When indium at the silicon position (site 2 of 3) in TaSi3C4 (P3m1, trigonal) (1 in 12) is calculated with GGA-PBE, the lattice constant a is 3.205 Å, the lattice constant c is 10.66 Å, the mean distance from the doped site to its 4 nearest neighbours is 2.161 Å and the change in volume per atom is 3.017 %.